Calculations on MgPtF6 (C2/m) with HSE06 yield a computed minimum vertical gap between the valence and conduction bands of 4.73 eV, a computed E_gap with SO coupling of 4.57 eV and a computed minimum vertical band gap in the presence of SOC of 4.66 eV.
With r2SCAN+rVV10, we obtain for K3Y3USe8 (R-3m) an electric field gradient (EFG) Vzz at potassium nuclei of -1.36 ×10²¹ V/m², a ηQ(K) of 0.30, a magnitude of the K quadrupole coupling constant of 1.98 MHz, a highest NQR transition frequency for K of 1.00 MHz, an electric field gradient (EFG) Vzz at yttrium nuclei of 1.35 ×10²¹ V/m² and a ηQ(Y) of 0.19.
With r2SCAN, we obtain for Sc6Ge2AsSe3 (C2/m, no. 12) a V/N of 21 A^3/atom.
With r2SCAN+U, we obtain for CdZnCo2F8 (Cmmm, no. 65) an electron effective mass of 0.50 m_e.
With r2SCAN+rVV10, we obtain for C20H22N4O6 (P-1) an elastic tensor component C44 of 6.7 GPa, an elastic tensor component C55 of 6.9 GPa, an elastic tensor component C66 of 6.8 GPa, an elastic tensor component C14 of 0.7 GPa, an elastic tensor component C15 of -1.1 GPa and an elastic tensor component C16 of -2.1 GPa.
Calculations on C12H16N6O10 (P-1, no. 2) with r2SCAN+rVV10 yield an elastic tensor component C24 of -2.4 GPa, an elastic tensor component C25 of -1.5 GPa, an elastic tensor component C26 of -33.2 GPa, an elastic tensor component C34 of -10.0 GPa, an elastic tensor component C35 of -13.3 GPa and an elastic tensor component C36 of 1.5 GPa.
Calculations on Sc5Ni2Ir (I4/mcm) with r2SCAN yield a 3d-projected electron count per Sc site in the occupied bands of 1.8, a scandium 3d band centre (filled states only, Fermi level at zero) of -1.93 eV, a 3d-projected electron count per Ni site in the occupied bands of 8.9, a nickel 3d band centre (filled states only, Fermi level at zero) of -2.23 eV, a 5d-projected electron count per Ir site in the occupied bands of 8.2 and an iridium 5d band centre (filled states only, Fermi level at zero) of -3.03 eV.
Calculations on ScPd2Al (P63/mmc, no. 194) with r2SCAN yield a computed band gap of 0.0 eV.